Calculated properties

- the gas-phase reaction SiHF3 → SiF2 + HF: CCSD(T)//PBE0-D3(BJ) (remark: not checked against measurements) enthalpy of reaction at 298 K 292.6 kJ mol⁻¹
- adsorbed Ir monomer on W(110) stretched biaxially by 1.5%: r²SCAN+rVV10 shortest distance to an W atom at the most stable adsorption site 2.44 Å, perpendicular height over the clean surface's highest atom, in the most favorable site 1.78 Å, Bader charge at the preferred adsorption site -0.91 e, adatom local spin magnetic moment, magnitude, by Hirshfeld analysis at the energetically most favourable site 0.00 μB
- nitrogen substituting for oxygen near the interface of amorphous Al2O3 on amorphous InGaZnO4, 6.5 Å deep in a-InGaZnO4, measured from interface 1: HSE06 hybrid DFT (remark: one site in one model; a metastable level; this method missed its lab check) thermodynamic transition level ε(0/-1) relative to the valence band maximum of amorphous InGaZnO4 1.49 eV
- wurtzite GaN with Ti replacing Ga at the 180° domain wall on (10-10), zigzag inversion domain wall IDB*, defect charge +1, one defect in every 99 Å² of wall plane, wall held planar throughout its motion: LDA on r²SCAN+rVV10 geometries (remark: not checked against measurements; uncorrected for its images' field, which can attract the wall) barrier to the wall stepping through the defect in the more favorable direction 3.038 eV, Ea for the wall step through the defect, harder direction 3.063 eV, overall migration barrier of the domain wall past the defect in the easier direction 3.600 eV, overall energy barrier for the domain wall to pass the defect, harder direction 3.611 eV
- a-SiO2 surface terminated by 4.1 Si-CH3 nm⁻², reaction MoCl5 → MoCl4(CH3)* + Cl* (in which the surface's Si-C bond parts, with what it took from the surface in brackets), A = 1.45 nm² per cell: r²SCAN+rVV10 (remark: one patch of a glass that a learned potential made; the slab may have a lower form) Bader partial charge on the reacting Si atom in the transition-state structure 3.03 e, Bader partial charge on the reacting C atom in the transition-state structure -0.41 e, Bader partial charge on the reacting Mo atom in the transition-state structure 2.05 e, Bader partial charge on the reacting Cl atom in the transition-state structure -0.59 e
- gas-phase reaction PH2(OMe) → PH3 + HCHO: PBE0-D3(BJ) (remark: not checked against measurements) enthalpy of reaction at 298 K 89.0 kJ mol⁻¹, entropy of reaction, ΔS_rxn (T = 298 K, P = 1 bar) 146 J/(mol K)
- β-Ga2O3 (space group No. 12), Ag atom occupying a Ga lattice site (Ag_Ga), on Ga bonded to 6 O at 2.00 Å on average, magnetization 1 μB per cell at charge -1 and 0 μB per cell at charge -2: HISS (remark: such values missed their lab check) reorganization energy in charge state -1, from the optimized geometry of charge state -2 1.41 eV, HR factor, q = -1, starting at the q = -2 geometry 41, effective phonon energy at charge -1, -1/-2 configuration coordinate 30 meV, reorganization energy in charge state -2, from the optimized geometry of charge state -1 1.41 eV, HR factor, q = -2, starting at the q = -1 geometry 46, effective phonon energy at charge -2, -1/-2 configuration coordinate 27 meV
- gas-phase reaction Zr(NCO)(NMe2)3 → Zr(NMe2)3 + NCO: CCSD(T)//PBE0-D3(BJ) (remark: not checked against measurements) BDE_298 526.7 kJ mol⁻¹
- hydroxylated m-ZrO2(-111) with 4.5 × 10¹⁴ bridging OH/cm², reaction Ru(tmm)(CO)3 → Ru(tmm)(CO)2* + CO (Ru(tmm)(CO)3 = tricarbonyl(trimethylenemethane)ruthenium) at a full inhibitor layer of butanethiol (bound by BuSH + OH* → C4H9S* + H2O; 3.0 per nm²), A = 1.33 nm² per cell: HSE06-D3(BJ)//r²SCAN+rVV10 (remark: not checked against measurements; a spectator ligand has slipped on or left its metal; the separated products may be too high) ΔE_rxn (separated reactants → separated products) 1.27 eV
- S substituting for Co at the Σ11 (113)[1-10] symmetric tilt grain boundary in fluorite CoSi2, 1.07 solute atoms per nm²: LAK + Landauer transport (remark: the same calculation in r2SCAN missed its lab check on pure metals' clean boundaries; may not be converged) excess specific resistance relative to the clean boundary 0.1 fΩ m², ASR (area-specific resistance) 2.16 fΩ m², electron reflection coefficient R (mean) 63.2 %, area-normalized Landauer conductance 0.2921 ×10¹⁵ S/m²
- MgO (100) surface, no adsorbates, reaction Mg* + 2 CH3COOH(g) → Mg vacancy holding 2 H + Mg(CH3COO)2(g) at a top Mg atom (originally bonded to 5 O), surface area of 1.41 nm² per cell: RPBE//r²SCAN+rVV10 (remark: r2SCAN+rVV10 missed its lab check on which materials etch) net reaction energy per atom removed 0.50 eV
- O in place of one Rh atom 3.3 Å below the Si-terminated MnP-type RhSi(011) surface, axes b < a < c, O relaxes off the site: r²SCAN+rVV10 on rescaled rev-vdW-DF2 geometries (remark: the same calculation in rev-vdW-DF2 missed its lab check on pure metals) E_f(O_Rh) referenced to H2O(g) − H2(g) and solid Rh 2.65 eV
- Ru (space group No. 194), vacancy-assisted W migration, substituting for Ru, as a complex with a vacant Ru site: r2SCAN meta-GGA (remark: not checked against measurements) activation energy for migration in three dimensions 2.34 eV, maximum saddle-point energy of the dopant-moving jumps, with the lowest dopant–vacancy pair as zero 1.81 eV, vacancy–solute binding energy, positive for attraction 0.01 eV
- amorphous Si3N4 with 4.3 NH2 and 4.3 NH per nm², reaction butanal → C4H8O* (in which the surface's Si-N bond parts), 1.16 nm² cell, gas at 10 Pa: transition-state theory on HSE06-D3(BJ)//r²SCAN+rVV10 (remark: r2SCAN+rVV10 missed its lab check on sticking probabilities; its edge-sharing tetrahedra may be unusually reactive; one patch of a glass that a learned potential made; the slab has a lower form) activation energy for reaction out of the adsorbed state from the Arrhenius equation at 250 °C 0.80 eV, log10 of the rate constant from the adsorbed state in s⁻¹ at 250 °C 3.4, log10 of the reverse rate constant in s⁻¹ at 250 °C -3.1, base-10 logarithm of the per-site forward rate in s⁻¹ at 250 °C, assuming no reverse reaction -3.1
- low-density a-InGaZnO4 (ρ = 5.53 g/cm³), O atom (bonded to 2 In and 1 Zn; 3.47 Å from the defect) at an O vacancy (charge +2; the missing O was bonded to 3 In; nearest metals In at 2.3 Å, In at 2.4 Å, In at 3.0 Å, Ga at 3.5 Å and In at 3.6 Å): HSE06 on r²SCAN geometries (remark: such values missed their lab check; a learned potential made the glass; includes a lasting rearrangement of the glass) electric quadrupole coupling constant C_Q of the O-17 nucleus 6.12 MHz
- amorphous Al2O3 with 7.2 OH per nm², isopropoxodimethylaluminium adsorbed on a full inhibitor layer of (dimethylamino)trimethylsilane (bound by SiMe3(NMe2) + H* → SiC3H9* + C2H7N; 2.7 per nm²), less one molecule per cell,, 1.11 nm² cell: transition-state theory on optB88-vdW//r²SCAN+rVV10 (remark: not checked against measurements; one patch of a glass that a learned potential made; the slab has a lower form; with estimated vibrations) Arrhenius desorption activation energy of the intact molecule at 250 °C 2.37 eV, decadic logarithm of the molecular desorption rate constant in s⁻¹ at 150 °C -7.6, decadic logarithm of the molecular desorption rate constant in s⁻¹ at 250 °C -2.2, decadic logarithm of the molecular desorption rate constant in s⁻¹ at 350 °C 1.4
- a-Ta2O5 surface, OH coverage 4.7 nm⁻², reaction O-H* + Zr(NMe2)4 → O-Zr(NMe2)3* + HNMe2 (first ligand exchange), A = 1.27 nm² per surface cell: r²SCAN+rVV10 (remark: this method missed its lab check on barriers; a barrierless path may exist; a lower path may exist; one patch of a glass that a learned potential made) Ea (relative to the adsorbed state) 0.03 eV, transition-state energy relative to the separated reactants -1.63 eV, backward barrier from the adsorbed products 0.56 eV
- gas-phase DEA reaction OsOF3 + e⁻ → OsOF2⁻ + F: PBE0-D3(BJ)//ωB97X-D3(BJ) (remark: not checked against measurements) thermodynamic threshold energy at 0 K 1.31 eV
- water attack on SiH2(SiH3)-H (a cluster analogue of silicon) with Si–H bond rupture in aqueous media, associative mechanism in pure water, 3 extra explicit H2O, alternative to the lowest-energy path found: PBE0-D3(BJ)/SMD//B3LYP-D4 (remark: this method missed its lab check) overall free-energy barrier ΔG‡ (25 °C, largest climb from the reactants or any earlier minimum) 121.0 kJ mol⁻¹
- O-covered Mo(110) (0.50 ML, threefold sites, 2×1), N atom (bonded to 4 Mo of the surface) of adsorbed atomic N, adsorbed at a surface density of 0.89 × 10¹⁴ per cm²: PBEsol ΔSCF on r²SCAN+rVV10 geometries (remark: not checked against measurements) work-function-corrected N 1s binding energy shift vs. N with 3 bonded H neighbours in NH3 vapour (Φ of the adsorbate-free surface added) -3.13 eV
- the gas-phase dissociation Hf(NH2)2(NMe2) → Hf(NH2)2 + NMe2: ωB97M-V//ωB97X-D3(BJ) (remark: not checked against measurements; the spin-orbit correction may lower a closed shell slightly too much) bond dissociation energy at 0 K 3.70 eV
- H on O's site in a stack of monoclinic HfO2(010) between TiN(001) electrodes with 3.7 more O per nm², at interface 1, 2.0 Å away from the last atomic plane of the electrode, bonded to 2×Hf and 1×Ti, 9.4×10¹³ cm⁻²: r2SCAN meta-GGA (remark: one site in one model; not checked against measurements) formation energy at the Fermi energy of the electrode, using H2 and O2 molecules as chemical potential references 4.63 eV
- gaseous Ir(C5Me5)(C2H4)2, name: bis(ethylene)(pentamethylcyclopentadienyl)iridium: r²SCAN-D4//ωB97X-D3(BJ) (remark: not checked against measurements; more diffuse functions might bind the anion more; the ion is at best metastable; a dipole-bound anion wouldn't show in this basis) adiabatic electron affinity EA_ad -0.48 eV
- baddeleyite-type HfO2, In_i diffusion, path: the lowest for long-range travel within one plane, charge +1: HSE06 hybrid DFT (remark: a rival form or path lies close; not checked against measurements) lowest principal value of the elastic dipole difference, saddle point minus orientation-averaged ground state (positive = expansive) 1.2 eV, middle eigenvalue of ΔP = P_saddle − ⟨P_ground state⟩, with ⟨ ⟩ the average over orientations (positive for lattice expansion) 8.0 eV, ΔP_max, largest principal elastic dipole of the transition state after subtracting the orientation-averaged ground-state dipole (positive for dilatation of the crystal) 16.7 eV